Simulation summary

compound; symmetry; system; expt.; functional; E_g (PBE0, α = 50%) [eV]
manganous fluoride; P-3m1; share: 50; MnF2 (rutile, P42/mnm): band gap = 9.0 eV; PBE0 with 50% exact exchange; 8.35